{"formula": "Ti2W2CN", "sg": "I-4m2", "xc": "PBEsol+DMFT", "largest lasting moment of a d shell in the paramagnet [μB]": 0.143, "largest instantaneous moment of a d shell [μB]": 1.560, "mass enhancement of the quasiparticles": 1.106}